First-principles data

conversion of surface-bound MoF6 and SiH3 into surface-bound MoF5 and SiH3F on Mo(321) / harmonic transition-state theory on rev-vdW-DF2 (remark: this method missed its lab check on barriers; only an estimate, as no saddle converged; a reactant or product has no intact minimum) / log10 of the backward rate constant in site⁻¹ s⁻¹ at 300 °C and unit coverages: -4.6
O-site N in amorphous In-Ga mixed oxide ([In]:[Ga] = 1:1), first shell of the O site before the defect is introduced: Ga at 2.02 Å, In at 2.09, 2.17 and 2.33 Å / HISS (remark: a learned potential made the glass; not checked against measurements, and a related check on crystals missed; a single hole may be bound too weakly; one site in one model) / donor ionization energy (0/1+): 1.74 eV / (1-/0) thermodynamic transition level below the conduction band edge: 2.09 eV / (0/1+) thermodynamic transition level above the valence band edge: 2.05 eV / acceptor ionization energy (1-/0): 1.70 eV
the gas-phase reaction ReO3Me + NH3 → ReO3(NH2) + CH4 / ωB97M(2)//PBE0-D3(BJ) (remark: not checked against measurements) / 298 K reaction enthalpy: -38.3 kJ/mol
diamond-cubic Ge (Fd-3m), interstitial Fe, charge +1, 3 unpaired electrons / HSE06 (remark: rough, as its electronic state depends on the k-points; rough, as an atom is too loosely held to be harmonic) / stretching force constant between iron and each of its 2 nearest germanium atoms: 3.2 eV/Å² / Fe–Ge stretching force constant for the 3rd to 4th nearest Ge atoms: 2.4 eV/Å² / k_stretch(Fe–Ge) for the 5th nearest Ge: 1.4 eV/Å² / bond-stretching force constant k between Fe and its 6th through 9th closest Ge atoms: 1.2 eV/Å² / k_stretch(Fe–Ge) for the 10th nearest Ge: 0.9 eV/Å²
self-trapped holes (a peroxide at charge +2) in amorphous In-Ga-Zn oxide (In:Ga:Zn = 10:1:1), on atoms within a few Å of an O site at the top of the valence band, originally bonded to Zn at 1.99 Å, In at 2.00 Å, In at 2.05 Å / r2SCAN (remark: a learned potential made the glass; not checked against measurements, and a related check on crystals missed; a single hole may be bound too weakly; one site in one model; includes a lasting rearrangement of the glass; a lower form of another sort isn't counted; the holes would rather be in the valence band) / (1+/2+) thermodynamic transition level below the conduction band edge: 1.17 eV / (1+/2+) thermodynamic transition level above the valence band edge: -0.07 eV
LuBr2⁺ formation from gas-phase LuBr3 (e⁻ + LuBr3 → LuBr2⁺ + Br + 2e⁻) / CCSD(T)//ωB97X-D3(BJ) (remark: not checked against measurements) / minimum energy thermochemically required for the reaction at 0 K: 11.42 eV
amorphous oxide with a metal composition of In:Ga:Zn = 1:1:2, 90 O atoms, defect-free, melt-quenched sample 4 / r2SCAN (remark: not checked against measurements; a learned potential made the glass) / standard deviation of per-atom O 1s binding-energy shifts in the initial-state approximation: 0.33 eV / minimum minus mean O 1s binding energy in the initial-state approximation: -0.60 eV / ΔBE_max(O 1s) (initial-state approximation, referenced to the site average): 0.80 eV
slab model of the orthorhombic Pca21 HfO2 (100) surface (free-standing, 6 cation layers), polar axis along c, 1 H2O adsorbed on each surface per 25 Å² cell / r2SCAN+rVV10 (remark: the same calculation in HSE06 missed its lab check; sensitive to the arrangement of H; the k-mesh can miss a band edge) / mean bulk-based ionization potential (IP) of the top and bottom surfaces: 7.23 eV
heavily chlorine-doped SnO2 (P42/mnm) with 1.04% oxygen-site substitution (5.7×10²⁰ cm⁻³), periodic array of neutral dopants, at the undoped r2SCAN lattice, site symmetry mm2 / r2SCAN (remark: not checked against measurements; another form is close in energy, and other methods may prefer it) / fractional change in the c lattice constant if the supercell were relaxed: 0.323 % / in-plane lattice strain (⊥ c) on relaxing the cell: 0.385 % / relative change in lattice parameter per unit dopant concentration: 6.34 Å^3 / calculated lattice-strain contribution to the doping-induced band gap change: -0.125 eV
monoclinic ZrO2 (P21/c), Hf on Zr's site, charge 0 / r2SCAN (remark: such values missed their lab check, which had only other elements) / Zr 3d initial-state CLS (binding-energy scale, perfect-crystal reference) of one atom at a distance of 3.3 Å from the defect centre: 0.00 eV / initial-state contribution to the Zr 3d XPS binding-energy shift from the pristine crystal, averaged over 2 atoms 3.4 Å from the defect centre: -0.01 eV / initial-state contribution to the Zr 3d XPS binding-energy shift from the pristine crystal, averaged over 3 atoms 3.5 Å from the defect centre: 0.00 eV / Zr 3d initial-state CLS (binding-energy scale, perfect-crystal reference) of one atom at a distance of 3.6 Å from the defect centre: -0.01 eV / Zr 3d initial-state CLS (binding-energy scale, perfect-crystal reference) of one atom at a distance of 3.9 Å from the defect centre: -0.01 eV
amorphous indium gallium oxide with an atomic In:Ga ratio of 3:1, O atom (bonded to 3 In and 1 Ga; to 2 In and 1 Ga without the defect; 2.82 Å from the defect) at interstitial H (charge +1; as a hydroxyl; nearest metals In at 2.5 Å, In at 2.7 Å, In at 2.7 Å, Ga at 2.8 Å and Ga at 2.9 Å) / HSE06 on r2SCAN geometries (remark: such values missed their lab check; a learned potential made the glass; includes a lasting rearrangement of the glass) / ¹⁷O QCC (C_Q): 2.92 MHz
amorphous Ta2O5 with 4.7 OH per nm², carrying the product of Mo(CO)6 → Mo(CO)5* + CO, reaction Mo(CO)5* + H2 → Mo(CO)5(H2) (which leaves the surface), 1.27 nm² cell / ωB97M-V//r2SCAN+rVV10 (remark: not checked against measurements; one patch of a glass that a learned potential made; the slab has a lower form) / activation barrier from the adsorbed state: 0.72 eV / E_TS relative to the separated reactants: 0.55 eV / reaction energy from the separated reactants to the adsorbed products: 0.07 eV / E(separated products) − E(separated reactants): 0.85 eV / desorption energy of the gaseous by-product: 0.78 eV
splitting of chemisorbed WOCl3 into adsorbed WCl3 and an oxygen adatom on Si-terminated WSi2(112) with the tetragonal structure / rev-vdW-DF2 (remark: this method puts whole depositions too far uphill; the surface itself rearranges) / energy of reaction with all species adsorbed separately: -0.98 eV
LiTaO3 (R3c), LiNbO3-type, (0001)[2-1-10] shear, other stress components relaxed / HSE06 on r2SCAN geometries (remark: the same calculation in r2SCAN missed its lab check) / estimated ideal shear strength (ISS) at the peak strain from r2SCAN: 8.59 GPa
amorphous indium zinc oxide with an atomic In:Zn ratio of 1:1, In atom (bonded to 6 O; 3.90 Å from the defect) at interstitial H (charge -1; as H on metal; nearest metals In at 1.7 Å, In at 1.9 Å, In at 2.7 Å, In at 2.8 Å and In at 3.4 Å) / LAK on r2SCAN geometries (remark: such values missed their lab check, which had only other elements; a learned potential made the glass; usually not the lowest form at this charge) / indium-115 quadrupolar coupling C_Q: -178 MHz
the aqueous cleavage of the Si-N bond of Si(OH)3-NHBH2 (a cluster model of SiBN) by water, 3 further explicit waters, in pure water, associative path / LC-ωPBE-D3(BJ)/SMD//B3LYP-D4 (remark: this method missed its lab check) / G(reactant complex) − G(separated reactants) at 25 °C: 16.0 kJ/mol / free energy of the adduct intermediate relative to the isolated reactants at 25 °C: 95.5 kJ/mol / Gibbs free energy ΔG at 25 °C of the second transition state, in which the Si–N bond breaks and H is transferred, referenced to infinitely separated reactants: 109.4 kJ/mol / Gibbs free energy of the product complex relative to the separated reactants at 25 °C: -25.9 kJ/mol
antiparallel two-layer stack with H-MoTe2 below, PtS2 above and atomic planes ordered AbA AcB from the bottom up, stacking written from the bottom layer up, anion sites capitalized, lattice mismatch fully accommodated by strain / HSE06-D3(BJ) on r2SCAN+rVV10 geometries (remark: not checked against measurements) / electrostatic potential jump from the vacuum below to the vacuum above: -58.5 mV
amorphous Al2O3 with 7.2 OH per nm², surface O atom (bonded to H and Al, and to Al of the adsorbate; 0.2 Å below the adsorbate-free surface's top heavy atom) beside intact adsorbed AlHMe2, coverage 0.90 per nm² / PBEsol ΔSCF on r2SCAN+rVV10 geometries (remark: its lab check passed, but had no case like this; one small patch, and a learned potential made the glass; the surface is metastable, as it has a lower form; a bond of the surface opens) / E_B(O 1s) (adsorbate-free surface E_vac = 0, calibrated to one experimental line): 537.98 eV / O 1s BE shift from the substrate signal: 1.94 eV
β-Ga2O3 (C2/m), N on O's site next to a vacancy of O, in the lowest form on its migration path / HSE06 (remark: a rival form or path lies close; not checked against measurements) / lowest eigenvalue of the elastic dipole tensor in charge state -1, with the Fermi level at the VBM (positive for lattice expansion): -6.6 eV / middle principal elastic dipole moment at charge -1, Fermi level at VBM (sign convention: positive expands the crystal): 2.2 eV / highest elastic dipole principal value for the defect with charge -1, Fermi level at the top of the valence band (expansion positive): 5.6 eV
clean Ir(111), reacted Sn(NMe2)4 (split into C6H18N3Sn (on Ir) and C2H6N (on Ir)), 0.98 nm⁻² coverage / r2SCAN on r2SCAN+rVV10 geometries (remark: other products may be lower) / work function (WF) of the surface with the adsorbed species: 3.48 eV
the aqueous cleavage of the Si-O bond of Si(OSiH3)2(CH3)-OSiH3 (a cluster model of a low-k organosilicate) by two HF, 3 further explicit waters, etchant at 1 mol/L, its parts already together, direct path with no adduct / ωB97M-V/C-PCM//B3LYP-D4 (remark: this method missed its lab check) / G(reactant complex) − G(separated reactants) at 25 °C: 38.2 kJ/mol / G_rel of the TS (Si–F formation + Si–O scission + 5 H transfers, 25 °C, zero at isolated reactants): 89.7 kJ/mol / Gibbs free energy of the product complex relative to the separated reactants at 25 °C: 35.2 kJ/mol
zinc-blende AlSb, P(Sb), uncharged / PBEsol (partly with r2SCAN force constants) + T-matrix and Boltzmann transport (remark: the same calculation in r2SCAN missed its lab check) / lattice thermal conductivity at 300 K for a defect concentration of 1 × 10¹⁷ cm⁻³: 40.7 W/mK / κ_lat(300 K) at a defect concentration of 1×10¹⁸ cm⁻³: 40.3 W/mK / phonon thermal conductivity at 300 K and a defect density of 1 × 10¹⁹ cm⁻³: 37.4 W/mK / κ_ph (T = 300 K, N_def = 1 × 10²⁰ cm⁻³): 25.7 W/mK / phonon thermal conductivity at 300 K and a defect density of 1 × 10²¹ cm⁻³: 10.7 W/mK
CNC(CH2)NC* dissociation into CH2CNC* and CN* on N-precovered Ru(0001) (3.9 N/nm²), 1.02 nm² of surface per periodic cell / RPBE//rev-vdW-DF2 (remark: not checked against measurements; the layer rearranges into a higher form than its reference, and a lower one may exist; the search may have missed a lower arrangement of the layer) / energy of reaction with all species adsorbed separately: 0.12 eV
perovskite BaTiO3, (001) film at 0% biaxial strain, space group R3m, pseudocubic axes a ≤ b, single domain at 0 K and fixed strain / r2SCAN+rVV10 with PBEsol's Born charges and ε∞ (remark: this method missed its lab check; the cell is polar, so this may be a frozen ferroelectric's response) / out-of-plane differential permittivity averaged over fields from −1 to +1 MV/cm: 52.3 / induced out-of-plane polarisation at a field of 1 MV/cm, in the stiffer sense: 3.69 μC cm⁻² / stored energy density at an out-of-plane field of 1 MV/cm in the stiffer direction: 1.77 J/cm³